Simulation summary

Within BEEF-vdW, on RPBE's structures, the Ti$_4$VSi$_3$(101) surface (I4/mcm, No. 140) is found to have an adsorption energy of H by BEEF-vdW of -1.06 eV, an adsorption energy of OH by BEEF-vdW of -2.34 eV and an adsorption energy of H less that of OH by BEEF-vdW of 1.29 eV.

the Ti$_2$TcSi$_6$(131) surface (C222, No. 21) was studied in BEEF-vdW, on RPBE's structures, where its adsorption energy of H by BEEF-vdW equals -0.15 eV, its adsorption energy of S by BEEF-vdW equals -2.28 eV and its adsorption energy of H less that of S by BEEF-vdW equals 2.13 eV.

the Nb$_3$Se$_4$(10-10) surface (P6$_3$/m, No. 176) (slab: large) was studied in BEEF-vdW, on RPBE's structures, where its adsorption energy of H by BEEF-vdW equals -0.82 eV, its adsorption energy of Cl by BEEF-vdW equals -2.80 eV and its adsorption energy of H less that of Cl by BEEF-vdW equals 1.99 eV.

Within BEEF-vdW, on RPBE's structures, the TaNiB(111) surface (Cmcm, No. 63) is found to have an adsorption energy of H by BEEF-vdW of -0.62 eV, an adsorption energy of CO by BEEF-vdW of -1.58 eV and an adsorption energy of H less that of CO by BEEF-vdW of 0.96 eV.

The (100) surface of A15 Zr3Sn (Pm-3n) was studied in BEEF-vdW, on RPBE's structures, where its adsorption energy of H by BEEF-vdW equals -0.89 eV.

Within BEEF-vdW, on RPBE's structures, the (110) surface of VNiAl (P4mm) (slab: large) is found to have an adsorption energy of H by BEEF-vdW of -0.61 eV, an adsorption energy of OH by BEEF-vdW of -1.57 eV and an adsorption energy of H less that of OH by BEEF-vdW of 0.97 eV.

Within BEEF-vdW, on RPBE's structures, the Au$_2$ZrAl(110) surface (Fm-3m, No. 225) is found to have an adsorption energy of H by BEEF-vdW of -0.25 eV, an adsorption energy of CO by BEEF-vdW of -1.31 eV and an adsorption energy of H less that of CO by BEEF-vdW of 1.06 eV.

the HfPt$_8$(301) surface (I4/mmm, No. 139) was studied in BEEF-vdW, on RPBE's structures, where its adsorption energy of H by BEEF-vdW equals -0.31 eV, its adsorption energy of S by BEEF-vdW equals -1.74 eV and its adsorption energy of H less that of S by BEEF-vdW equals 1.43 eV.

Within BEEF-vdW, on RPBE's structures, the Zr$_2$WSi$_2$(001) surface (P4/mbm, No. 127) (slab: large) is found to have an adsorption energy of H by BEEF-vdW of -1.10 eV.

the rock-salt zirconium carbide(100) surface (Fm-3m, No. 225) (slab: large) was studied in BEEF-vdW, on RPBE's structures, where its adsorption energy of H by BEEF-vdW equals -0.47 eV.

the LiZrPd$_6$(201) surface (P4/mmm, No. 123) was studied in BEEF-vdW, on RPBE's structures, where its adsorption energy of H by BEEF-vdW equals -0.46 eV, its adsorption energy of S by BEEF-vdW equals -1.66 eV and its adsorption energy of H less that of S by BEEF-vdW equals 1.20 eV.

the PbZr$_2$O$_2$(103) surface (I4/mmm, No. 139) was studied in BEEF-vdW, on RPBE's structures, where its adsorption energy of H by BEEF-vdW equals -0.26 eV.

the ZrBeB(10-11) surface (P-6m2, No. 187) was studied in BEEF-vdW, on RPBE's structures, where its adsorption energy of H by BEEF-vdW equals -1.25 eV, its adsorption energy of OH by BEEF-vdW equals -2.46 eV and its adsorption energy of H less that of OH by BEEF-vdW equals 1.21 eV.

the Pd$_5$CuAs(112) surface (P4/mmm, No. 123) was studied in BEEF-vdW, on RPBE's structures, where its adsorption energy of H by BEEF-vdW equals -0.23 eV, its adsorption energy of CO by BEEF-vdW equals -1.53 eV and its adsorption energy of H less that of CO by BEEF-vdW equals 1.30 eV.

the Hf$_3$Ni$_4$As$_4$(100) surface (Pm, No. 6) was studied in BEEF-vdW, on RPBE's structures, where its adsorption energy of H by BEEF-vdW equals -0.74 eV, its adsorption energy of Cl by BEEF-vdW equals -2.97 eV and its adsorption energy of H less that of Cl by BEEF-vdW equals 2.23 eV.

Within BEEF-vdW, on RPBE's structures, the Hf$_2$TaRu$_5$B$_2$(100) surface (P4/mbm, No. 127) is found to have an adsorption energy of H by BEEF-vdW of -0.88 eV.

Within BEEF-vdW, on RPBE's structures, the nickel disilicide(111) surface (Fm-3m, No. 225) is found to have an adsorption energy of H by BEEF-vdW of -0.18 eV, an adsorption energy of S by BEEF-vdW of -0.77 eV and an adsorption energy of H less that of S by BEEF-vdW of 0.59 eV.

the Hf$_6$NiSb$_2$(11-20) surface (P-62m, No. 189) was studied in BEEF-vdW, on RPBE's structures, where its adsorption energy of H by BEEF-vdW equals -1.14 eV, its adsorption energy of Cl by BEEF-vdW equals -2.88 eV and its adsorption energy of H less that of Cl by BEEF-vdW equals 1.74 eV.

Within BEEF-vdW, on RPBE's structures, the Fe$_5$Ni$_7$(113) surface (P4/mmm, No. 123) (slab: large) is found to have an adsorption energy of H by BEEF-vdW of -0.41 eV.

the AgCuSnTe$_3$(001) surface (P2$_1$/m, No. 11) was studied in BEEF-vdW, on RPBE's structures (remark: relaxed again to a volume 11% larger than its try's), where its adsorption energy of H by BEEF-vdW equals 0.33 eV.

the HfZn$_3$(111) surface (Pm-3m, No. 221) (slab: large) was studied in BEEF-vdW, on RPBE's structures, where its adsorption energy of H by BEEF-vdW equals -0.34 eV, its adsorption energy of N by BEEF-vdW equals -1.48 eV and its adsorption energy of H less that of N by BEEF-vdW equals 1.14 eV.

the ZrIr(131) surface (Cmcm, No. 63) was studied in BEEF-vdW, on RPBE's structures, where its adsorption energy of H by BEEF-vdW equals -0.73 eV.

the CsMo$_3$S$_3$(10-10) surface (P6$_3$/m, No. 176) was studied in BEEF-vdW, on RPBE's structures (remark: relaxed again to a volume 10% larger than its try's), where its adsorption energy of H by BEEF-vdW equals 0.98 eV, its adsorption energy of S by BEEF-vdW equals 0.55 eV and its adsorption energy of H less that of S by BEEF-vdW equals 0.42 eV.

Within BEEF-vdW, on RPBE's structures, the (010) surface of Pd13Te2 (P-1) is found to have an adsorption energy of H by BEEF-vdW of -0.36 eV, an adsorption energy of S by BEEF-vdW of -1.38 eV and an adsorption energy of H less that of S by BEEF-vdW of 1.03 eV.